Computed values

With HSE06, we obtain for Ir on Zr's site in monoclinic ZrO2 (P21/c) (charge +3, spin 2, about C1 symmetry) a spin population summed over all Ir atoms of 1.62 electrons, a spin population summed over all O atoms of 2.40 electrons and a spin population summed over all Zr atoms of -0.02 electrons.